Br2 Li4 O1 (I4/mmm, No. 139), +2% biaxial strain in the (110) plane | r²SCAN (remark: doubtful) | harmonic mean of the directional hole effective masses 2.302 mₑ
Nb2MoO8 (Cmm2), on the lattice of V2MoO8 | r²SCAN | harmonic mean of the directional hole effective masses 2.213 mₑ | median optical transition energy 6.600 eV
ordered Al0.8In0.2P0.4Sb0.6 (Imm2, No. 44) | GGA-PBEsol | harmonic mean of the directional hole effective masses 0.193 mₑ
Nb1 O5 V1 (P4/nmm, No. 129), -1% uniaxial strain along [001] | r²SCAN (remark: doubtful) | harmonic mean of the directional hole effective masses 1.993 mₑ
Br1 Cs2 N3 (P4/mbm, No. 127) | GGA-PBEsol (remark: doubtful) | harmonic mean of the directional hole effective masses 3.093 mₑ
Sc2TiO5 (Cmcm), +1.6% biaxial strain in the (001) plane | r²SCAN | harmonic mean of the directional hole effective masses 1.465 mₑ | strain energy 6.623 meV per atom | average of the two in-plane principal stresses (tension taken as positive) 5.452 GPa
CH6F6N3As (R-3m, No. 166) | r2SCAN+D3(BJ) (remark: doubtful) | harmonic mean of the directional hole effective masses 6.283 mₑ
C4H12Br4FeAs (F-43m, No. 216), +1.5% shear strain between [001] and [110] | rVV10 | harmonic mean of the directional hole effective masses 1.053 mₑ | maximum spin magnetic moment on a single atom 3.673 μ_B | strain energy 0.058 meV per atom | shear stress σs 0.083 GPa
Cd1 Cl6 Cr1 Tl1 (P312, No. 149) | LDA | harmonic mean of the directional hole effective masses 1.786 mₑ | maximum spin magnetic moment on a single atom 2.628 μ_B | magnetocrystalline anisotropy per atom (positive favours an easy axis over an easy plane) -0.001 meV per atom | magnetocrystalline anisotropy energy density (positive for an easy axis) -0.006 MJ/m³ | mL (most magnetic element) -0.033 μ_B
Cd1 F3 Na1 (Pm-3m, No. 221) | r2SCAN+rVV10 (remark: doubtful) | harmonic mean of the directional hole effective masses 0.989 mₑ
Sr2CuGaO3S (P4/nmm), +5.4% shear strain between [001] and [110] | GGA-PBEsol | harmonic mean of the directional hole effective masses 0.871 mₑ | strain energy 7.817 meV per atom | shear stress σs 3.224 GPa
Co1 Si1 V1 (F-43m, No. 216) | r2SCAN+rVV10 (remark: doubtful) | harmonic mean of the directional hole effective masses 0.727 mₑ
GaSnO3 (P-31m), on the lattice of AlSnO3 | vdW-DF3-opt1 | harmonic mean of the directional hole effective masses 0.792 mₑ
C6H2Cl2O4 (P21/c, No. 14), at 3 GPa | r²SCAN | harmonic mean of the directional hole effective masses 2.314 mₑ
Al2 O6 Pb1 Zr1 (P4/mmm, No. 123) | GGA-PBEsol (remark: doubtful) | harmonic mean of the directional hole effective masses 0.454 mₑ
ordered Cs0.5Na0.5TaO3 (Amm2, No. 38) | vdW-DF-C09 (remark: doubtful) | harmonic mean of the directional hole effective masses 1.652 mₑ
spinel Si3N4, -0.8% uniaxial strain along [110] | r²SCAN (remark: doubtful) | harmonic mean of the directional hole effective masses 0.740 mₑ
scheelite-type PbWO4, +0.5% uniaxial strain along [001] | r²SCAN | harmonic mean of the directional hole effective masses 1.437 mₑ | strain energy 0.030 meV per atom | uniaxial stress σ (positive in tension) 0.343 GPa
CsInSe (P4/nmm) | r²SCAN (remark: doubtful) | harmonic mean of the directional hole effective masses 1.355 mₑ
Cl2 Ga1 I2 Y1 (P-1, No. 2), -1% biaxial strain in the (001) plane | vdW-DF | harmonic mean of the directional hole effective masses 0.747 mₑ
Be2 F8 Na2 Sr1 (R-3m, No. 166) | r²SCAN (remark: doubtful) | harmonic mean of the directional hole effective masses 4.137 mₑ
AlH3 (R-3c), at 20 GPa | GGA-PBEsol | harmonic mean of the directional hole effective masses 0.591 mₑ
ordered Hf0.5Zr0.25Ti0.25O2 (Pm, No. 6), +3% uniaxial strain along [001] | r²SCAN | harmonic mean of the directional hole effective masses 3.000 mₑ
gahnite (ZnAl2O4), +2.4% biaxial strain in the (111) plane | GLLB-SC | harmonic mean of the directional hole effective masses 0.989 mₑ
O7 Sc2 Zr2 (Fd-3m, No. 227) | GGA-PBEsol (remark: doubtful) | harmonic mean of the directional hole effective masses 1.100 mₑ
FePSe (P21/c), -1.5% uniaxial strain along [001] | r²SCAN (remark: doubtful: the gap is so narrow that the bands may be inverted) | harmonic mean of the directional hole effective masses 1.085 mₑ
SrCdGeSe4 (Ama2) | GLLB-SC | harmonic mean of the directional hole effective masses 0.756 mₑ
Ag2 Cd1 Cl4 (C2/m, No. 12), on the lattice of K2CdCl4 | PBEsol+D3(BJ) | harmonic mean of the directional hole effective masses 0.912 mₑ
Mg3 N4 Sn1 Sr1 (Cm, No. 8) | LAK (remark: doubtful) | harmonic mean of the directional hole effective masses 1.267 mₑ
ZrTeSe4 (C2/m) | LDA | harmonic mean of the directional hole effective masses 0.090 mₑ
As3N5 (C2/c) | vdW-DF-C09 | harmonic mean of the directional hole effective masses 1.033 mₑ
Hf1 Lu2 O6 Sr1 (R-3, No. 148), +2% biaxial strain in the (0001) plane, other dimensions held | r²SCAN (remark: doubtful) | harmonic mean of the directional hole effective masses 3.320 mₑ